{"compound": "(2×1)-reconstructed Si0.5Ge0.5(100) with each dimer atom capped by a single Cl", "system": "C atom (in C4H10AlO; bonded to 3 H and Al) of reacted AlMe2(OiPr) (split into C4H10AlClO (with Cl from the slab, with no bond to the surface) and CH3 (on Ge)), surface coverage 0.82 nm⁻²", "method": "r²SCAN ΔSCF on r²SCAN+rVV10 geometries", "remark": "its lab check passed, but had no case like this; one random arrangement of the alloy; other products may be lower", "core-level C 1s binding energy (from the vacuum level of the adsorbate-free surface, calibrated to one measured line) [eV]": 289.09}
{"compound": "bulk ScF3", "space_group": "Pm-3m", "system": "etch reaction ScF3(s) + N2H4(g) → ScF3(N2H4)(g)", "method": "rev-vdW-DF2//r²SCAN+rVV10", "remark": "only r2SCAN+rVV10 has a lab check's verdict", "overall reaction energy per atom removed [eV]": 1.82}
{"compound": "amorphous gallium-zinc oxide (1:2 Ga:Zn)", "system": "Zn atom (with a share of the trapped electrons; neighbours O at 2.03, 2.16 and 2.42 Å; nearest metal Zn at 2.44 Å; 2.08 Å from the defect) at an O vacancy holding one H (charge -1; as H on metal; the missing O was bonded to 1 Ga and 3 Zn; nearest metals Ga at 1.8 Å, Zn at 2.1 Å, Zn at 2.2 Å, Zn at 2.8 Å and Zn at 3.2 Å)", "method": "HSE06 ΔSCF on r²SCAN geometries", "remark": "not checked against measurements; a learned potential made the glass; metals trap two of the electrons, and in HSE06 such forms are almost never as stable as charge +1; without the cell's charged background, about 0.2 eV higher per unit of positive charge", "core-level Zn 2p binding-energy shift (relative to its element's mean in the defect-free film) [eV]": 0.44}
{"compound": "cubic yttria", "space_group": "Ia-3, no. 206", "system": "substitutional Al on the Y site paired with substitutional Ge on the Y site (Al(Y)–Ge(Y)), charge -1, C1 symmetry, local vibrational mode: the 3rd highest of 3 found about its light atoms, mostly of atoms other than the defect's Al", "method": "HSE06 at r²SCAN's lattice", "remark": "its lab check passed, but had no case like this; may lie within the host's longitudinal optical band", "harmonic wavenumber [cm-1]": 629}